At the r2SCAN+rVV10 level, one Na atom on free-standing monolayer 1T-PtS2 with one S vacancy in the upper face (at the transition state for passing through) shows a deformation energy of the sheet of 3.84 eV.
At the ωB97M-V/C-PCM//B3LYP-D4 level, the aqueous cleavage of the Si-O bond of Si(OH)-O at a bridgehead of the cage Si(OSiH2O)3SiH (a cluster model of SiO2) by H3PO4 (associative pathway, 3 additional explicit waters, etchant concentration 1 mol/L) (remark: this method missed its lab check) shows a ΔG_RC relative to isolated reactants (T = 25 °C) of 20.7 kJ/mol, a free energy of the Si–O bond-forming transition state TS1 relative to the isolated reactants at 25 °C of 60.5 kJ/mol, a Gibbs free energy of the intermediate (adduct) relative to the separated reactants at 25 °C of 53.1 kJ/mol, a Gibbs free energy of TS2 (Si–O bond cleavage with H transfer) relative to the separated reactants at 25 °C of 78.5 kJ/mol and a Gibbs free energy of the product complex relative to the separated reactants at 25 °C of 24.2 kJ/mol.
According to HSEsol, a Co-for-Si substitution (CoSi) in 4H-SiC (P63mc) (most favourable atomic arrangement for each defect charge) (remark: not checked against measurements) has a V_rel (q = -2, E_F = VBM) of 4.9 Å^3, a relaxation volume ΔV_rel of the -2 charge state, Fermi energy at the conduction band edge of 4.2 Å^3, a ∂E^f/∂ε_biax, (001) plane, tensile ε > 0, q = -2, E_F = VBM of -61 meV/% and a dE^f/dε under [100] uniaxial tension, charge state -2, E_F = E_V of -24 meV/%.
At the r2SCAN+rVV10 level, Ca-Ti co-doped wurtzite AlN with 16.7% Ca and 16.7% Ti on the cation sites (zero external stress, random alloy modelled by one Al32Ca8Ti8N48 SQS) shows an average Z*_Born(N) for directions perpendicular to c of -2.71 e and a mean Z*_33 of N (3 ∥ c) of -2.83 e.
At the transition-state theory on optB88-vdW//r2SCAN+rVV10 level, the reaction O-H* + Ru(dmpd)2 → O-Ru(dmpd)* + Hdmpd (Ru(dmpd)2 = bis(2,4-dimethylpentadienyl)ruthenium) on methylated amorphous SiO2 with 2.8 Si-CH3/nm² and 1.4 OH/nm² (model of SiOCH) (1.45 nm² supercell, gas pressure 10 Pa) (remark: not checked against measurements; one patch of a glass that a learned potential made; the slab may have a lower form) shows a k_B T² d ln k_des/dT for the gaseous product at 250 °C of 1.51 eV and a base-10 logarithm of the product desorption rate constant in s⁻¹ at 250 °C of 5.3.
At the HSE06 level, fluorite-type ScH2 (Fm-3m) (r2SCAN structure) shows an average carrier speed at the Fermi level of 7.52 ×10⁵ m/s.
According to r2SCAN on HSE06 geometries, a Fe-for-Zr substitution (FeZr) in m-ZrO2 (charge +1, spin 5/2, about C1 symmetry, nucleus: Fe with 6 O at 1.80 to 2.22 Å, part of the defect and with the most spin) has an atomic spin population (Voronoi partitioning) of 3.466 electrons.
At the r2SCAN-D4/SMD//B3LYP-D4 level, the Ge-O hydrolysis step in acidic wet etching of GeO2 (modeled by the GeCl2(OH)-OGeH3 cluster) with aqueous H3O⁺ (associative pathway, 3 additional explicit waters, etchant concentration 1 mol/L) (remark: this method missed its lab check) shows a Δ‡G at 25 °C (greatest increase from the reactants or any preceding local minimum) of 55.0 kJ/mol and a common logarithm of the transition-state theory (TST) rate per bond per second in 1 molar etchant at 25 °C of 3.2.
According to r2SCAN, a Ga atom (bonded to 4 O at 1.80 to 1.88 Å) in amorphous InGaZnO4 with a low mass density of 5.53 g cm⁻³ (quenched, defect-free, sample ID 2) (remark: such values missed their lab check; a learned potential made the glass) has a ⁷¹Ga NMR quadrupolar coupling parameter C_Q of -20.2 MHz and an electric-field-gradient (EFG) asymmetry η of 0.85.
According to optB88-vdW//rev-vdW-DF2, the reaction cyclo[CH2CHCHCHCHCH]* → C6H6* + H* on Si-terminated tetragonal MoSi2(112) (remark: the same calculation in rev-vdW-DF2 missed its lab check) has a reaction barrier measured from the adsorbed reactant of 0.73 eV.
At the B2GP-PLYP-D3(BJ)//ωB97X-D3(BJ) level, gaseous SiFBrI (name: bromofluoroiodosilyl radical) shows an adiabatic ionization potential of 7.68 eV.
According to PW6B95-D3(BJ)//ωB97X-D3(BJ), the gas-phase oxidative addition CoCl2 + SiH4 → CoH(SiH3)Cl2 (remark: the same calculation in ωB97M-V missed its lab check on activation energies; a lower saddle may exist; part of the path wasn't followed, so the barrier may be higher) has a transition-state enthalpy at 298 K (relative to the separated reactants, sextet path) of 383.1 kJ/mol.
At the r2SCAN level, an O atom (bonded to 1 In and 2 Zn; 2.44 Å from the defect) at an O vacancy holding two H (charge 0; as two H on metals; the missing O was bonded to 1 In and 3 Zn; nearest metals Zn at 1.8 Å, In at 2.1 Å, Zn at 2.1 Å, Zn at 2.6 Å and Zn at 3.5 Å) in a-In–Ga–Zn–O with cation ratio In:Ga:Zn = 1:1:2 (remark: such values missed their lab check; a learned potential made the glass) shows an oxygen-17 quadrupolar coupling C_Q of 4.47 MHz and an electric-field-gradient (EFG) asymmetry η of 0.74.
At the r2SCAN level, hexagonal TaN (P-6m2) (WC-type phase, preloaded to 2 GPa in hydrostatic tension, then stretched along [2-1-10], other stresses kept at their preload values, stress and strain measured from the preloaded state) shows a lowest phonon frequency at 20% tensile strain (small-supercell wavevectors, translational modes excluded, negative if imaginary) of 1.62 THz.
According to a collision-limit estimate on ωB97M(2)//PBE0-D3(BJ), the gas-phase reaction SbMe → Sb + Me (remark: not checked against measurements) has a log10 of an upper bound on the high-pressure rate constant in s⁻¹ at 200 °C of -7.2, a log10 of an upper bound on the high-pressure rate constant in s⁻¹ at 300 °C of -3.2 and a log10 of an upper bound on the high-pressure rate constant in s⁻¹ at 400 °C of -0.3.
At the PBE0-D3(BJ)//ωB97X-D3(BJ) level, the gas-phase abstraction Rh(cod)Cp + CH3 → Rh(cyclo[CH2CH2CHCHCH2CHCHCH])Cp + CH4 (cod: 1,5-cyclooctadiene) (remark: the same calculation in ωB97M-V missed its lab check on transition metals' reaction enthalpies) shows a ΔH_r(T = 298 K) of -68.7 kJ/mol.
According to rev-vdW-DF2, an ordered monolayer of the thiol C12H26S (R-SH → RS* + ½ H2, R = dodecyl) on bare Rh(111) (4.6 molecules per nm², 2 per cell) (remark: this kind of calculation missed its lab check) has a monolayer height, measured from the uncoated surface's highest atom to the molecules' highest atom with H omitted of 14.2 Å.
At the harmonic transition-state theory on rev-vdW-DF2 level, the elementary step CH2NH* → CHNH* + H* at the Hf/N-terminated (100) surface of HfN (remark: this method missed its lab check on barriers; the program warned about an electronic state) shows a log10 k_fwd (s⁻¹) at 200 °C of 6.6, a log10 k_fwd (s⁻¹) at 300 °C of 7.7, a log10 k_fwd (s⁻¹) at 400 °C of 8.4, a log10 of the reverse rate constant in s⁻¹ at 300 °C, per site at unit coverages of 8.2 and a log10 of the reaction probability per incident gas molecule at 300 °C of 0.0.
According to B3LYP-D4/C-PCM with no outer waters, [OsO4(OH)2]²⁻(aq) (distorted octahedron, spin multiplicity 1) has a highest harmonic frequency of 3794 1/cm.
At the RPBE level, tetragonal Hf2Hg (I4/mmm) (remark: the lattice has imaginary phonons at 295 K in one or more functionals) shows a unit-cell parameter a of 3.363 Å and a unit-cell parameter c of 11.923 Å. In the lab, Hf2Hg (I4/mmm) shows a = 3.345, c = 11.496 Å (MoSi2 type).
According to HSE06 ΔSCF on r2SCAN geometries, an O atom (of a hydroxyl; neighbours Ga at 1.98 Å (which has 5 O), Ga at 2.10 Å (5 O), In at 2.14 Å (6 O); H at 1.005 Å; 1.01 Å from the defect) at interstitial H (charge +1; as a hydroxyl; nearest metals Ga at 2.5 Å, Ga at 2.6 Å, In at 2.7 Å, In at 2.8 Å and In at 2.9 Å) in a-InGaO (In:Ga = 2:1) (remark: a learned potential made the glass; without the cell's charged background, about 0.2 eV higher per unit of positive charge) has a ΔE_B(O 1s) with respect to the pristine-film O average of 1.52 eV.
At the rev-vdW-DF2//r2SCAN+rVV10 level, the reaction Sc(acac)* + F* + Hacac(g) → Sc(acac)2* + HF(g) at a top Sc atom (originally bonded to 5 F) on ScF3(100) at its fivefold site (simulation cell with a 1.62 nm² cross-section parallel to the surface) (remark: not checked against measurements; a state may be metastable; crowded by its periodic images) shows a reaction energy of the ligand's uptake of 0.57 eV.
According to r2SCAN, a Zn atom (bonded to 3 O; to 4 O without the defect; 2.83 Å from the defect) at an O vacancy holding two H (charge +2; as one H on metal and a hydroxyl; the missing O was bonded to 1 In and 3 Zn; nearest metals Zn at 1.9 Å, Zn at 2.2 Å, In at 2.3 Å, Zn at 2.8 Å and Zn at 3.1 Å) in a-InZnO (In:Zn = 1:5) (remark: not checked against measurements; a learned potential made the glass; without the cell's charged background, about 0.2 eV higher per unit of positive charge; with the core hole its sign may differ) has an initial-state Zn 1s binding energy relative to the average for zinc in the defect-free film of 1.25 eV and an initial-state Zn 1s core-level binding energy shift relative to the same atom in the defect-free structure of 0.70 eV.
At the r2SCAN level, N on O's site next to Si on Hf's site in HfO2 (Pca21) (in its lowest form at each charge) (remark: not checked against measurements) shows a V_rel (q = -1, E_F = VBM) of 3.8 Å^3, a relaxation volume ΔV_rel of the -1 charge state, Fermi energy at the conduction band edge of 2.0 Å^3, a ∂E^f/∂ε_biax, (001) plane, tensile ε > 0, q = -1, E_F = VBM of -105 meV/% and a dE^f/dε under [100] uniaxial tension, charge state -1, E_F = E_V of -42 meV/%.
According to LDA on r2SCAN+rVV10 geometries, the 6-cation-layer α-Ga2O3(0001) slab (corundum, R-3c) in vacuum (top and bottom surfaces each with 2 H2O added per 22 Å², Miller indices of the 5.0 × 5.0 × 13.4 Å cell) (remark: the same calculation in r2SCAN+rVV10 missed its lab check) has a surface formation energy (mean of both faces, relative to the crystal and free H2O at 0 K) of -0.86 J m⁻² and an energy of adsorption on the initially bare film, per H2O (negative when energetically favoured) of -1.447 eV.
According to r2SCAN, wurtzite-phase AlN ((0001) layer biaxially strained by -1%) (remark: the same calculation in r2SCAN+rVV10 missed its lab check) has an ε_xx^∞ (x ⊥ c) of 4.15 and an optical dielectric constant along the c-axis of 4.36.
At the r2SCAN-D4/SMD//B3LYP-D4 level, the aqueous cleavage of the Si-O bond of Si(OSi(OH)3)2(OH)-OSi(OH)3 (a cluster model of SiO2) by OH⁻ (associative pathway, 3 additional explicit waters, etchant concentration 1 mol/L) (remark: this method missed its lab check) shows a Δ‡G at 25 °C (greatest increase from the reactants or any preceding local minimum) of 70.6 kJ/mol and a common logarithm of the transition-state theory (TST) rate per bond per second in 1 molar etchant at 25 °C of 0.4.
At the ωB97M-V/C-PCM//B3LYP-D4 level, the aqueous oxidation of the Ge-S bond of GeH2(OH)-SGeH3 (a cluster model of GeS2) by H2O2 (3 further explicit waters, etchant at 1 mol/L, multistep oxidation) (remark: this method missed its lab check) shows a ΔG_RC relative to isolated reactants (T = 25 °C) of 28.3 kJ/mol, a Gibbs energy of the first intermediate relative to the separated reactants (with the bond whole after the oxidant has split, 25 °C) of -57.9 kJ/mol, a TS2 free energy vs. free reactants (2 H transfers, 25 °C) of -56.7 kJ/mol, a Gibbs energy of the second intermediate relative to the separated reactants (with the bond whole after the oxidant has split, 25 °C) of -98.3 kJ/mol, a Gibbs energy of the third intermediate relative to the separated reactants (adduct after the oxidant has split, 25 °C) of -92.9 kJ/mol and a ΔG(separated reactants → TS4) at 25 °C (H transfer with Ge–S bond breaking) of -76.6 kJ/mol.
At the r2SCAN+rVV10 on r2SCAN geometries level, an interstitial Mg impurity in hydrogenated silicon carbonitride dielectric (amorphous SiCN:H, [H] = 39 at.%) (E_F at midgap) (remark: not checked against measurements; the glass is a bond-switching model; no lower charge was tried) shows a stable charge state q of 0.00 e.
According to HSE06 (partly with r2SCAN force constants) + T-matrix and Boltzmann transport, Sn at a substitutional site (SnSi) in Si (charge state q = 0) (remark: the same calculation in r2SCAN missed its lab check) has a concentration of defects at which the phonon thermal conductivity at 300 K falls by 10% of 3.1e+18 cm^-3 and a concentration of defects at which the phonon thermal conductivity at 300 K falls by 50% of 7.6e+19 cm^-3.
At the rev-vdW-DF2 level, the reaction RuI3* → RuI2* + I* on Ru/Si-terminated CsCl-type RuSi(110) (remark: this method missed its lab check) shows a reaction barrier measured from the adsorbed reactant of 0.20 eV.
According to transition-state theory on rev-vdW-DF2//r2SCAN+rVV10, the reaction CoCp(CO)2 → Co(C5H5)(CO)* + CO* (CoCp(CO)2 = dicarbonyl(cyclopentadienyl)cobalt) at a full inhibitor layer of acetylacetone (enol) (bound by Hacac → C5H7O2* + ½ H2; 2.5 per nm²) on bare ruthenium(0001) (1.57 nm² supercell, gas pressure 10 Pa) (remark: not checked against measurements; from a constrained structure, not a true saddle; its electronic state is in doubt; the inhibitors move aside, over an unknown barrier; the top may be a constrained point on the way into the layer; with estimated vibrations) has a log10 of the rate constant from the adsorbed state in s⁻¹ at 250 °C of 3.0.